We ran GGA-PBEsol on a thin (11-20)-oriented layer of LiBr (t ≈ 8 Å, outermost Br atoms replaced with I) and found that its average nearest-neighbor distance is 2.541 Å, its thickness excluding van der Waals radii is 7.008 Å and its shortest interatomic distance between a substituted site and the remainder of the film is 2.676 Å. We ran GGA-PBEsol on ZnInN in P4/nmm and found that its near-Fermi-level density of states (DOS, window half-width ≈ 0.4 eV) is 0.340 states/eV per atom. When tetragonal Ta2WC3 in I4/mmm is calculated with MACE-MPA-0 (machine-learned potential), the compression modulus is 400 GPa. When tetragonal Sr3MgCd3La in I4/mmm is calculated with PET-MAD-S 1.6 (machine-learned potential), the formation energy is -0.28 eV atom⁻¹.